With GGA-PBEsol, we obtain for Sr3Au2Sn2Pb2 (space group Cm) a calculated band gap E_g of 0.00 eV. Calculations on ScAg5 (space group P4/mmm) with r²SCAN+SOC yield an average DOS within approximately ±0.4 eV of the Fermi level of 0.413 states/eV per atom.